Calculated properties

Formula & Case & Functional & Remark & Result \\
\hline
F-doped amorphous Ga-Zn-O (one F_O, Ga:Zn = 1:5) & mean over sites, Fermi level at the conduction band minimum, against ½F2 and ½O2 & HSE & a learned potential made the glass; not checked against measurements & defect formation energy, q = +1 -0.60 eV \\
bare Rh(111) substrate & ordered monolayer of the sulfonic acid C6H6O3S (R-SO3H → RSO3* + ½ H2, R = phenyl), 4.6 molecules per nm², 2 per cell & optB88-vdW on rev-vdW-DF2 geometries & not checked against measurements & reaction energy per molecule relative to the uncoated surface and gas-phase molecules (negative = favorable) -1.67 eV \\
gas-phase dissociation CoCp(PH3) → CoCp + PH3 & - & CCSD(T)//ωB97X-D3(BJ) & not checked against measurements; some of this molecule's thresholds have a large triples correction & bond dissociation energy at 0 K 1.60 eV \\
C on O's site near the interface of amorphous Al2O3 on β-Ga2O3(-201) & 3.4 Å into the β-Ga2O3 from interface 1 & r²SCAN & one site in one model; the same calculation in HSE06 missed its lab check & (+2/+1) charge transition level above the VBM of β-Ga$_2$O$_3$ 1.95 eV; (+1/-1) charge transition level above the VBM of β-Ga$_2$O$_3$ 2.07 eV \\